Ba3CdO4 (Cmmm), on the lattice of Ba3SrO4; TPSS (remark: doubtful); hole conductivity effective mass (directional harmonic mean) 1.005 m_0
BaSCl (C2/m); WC (remark: doubtful); hole conductivity effective mass (directional harmonic mean) 2.337 m_0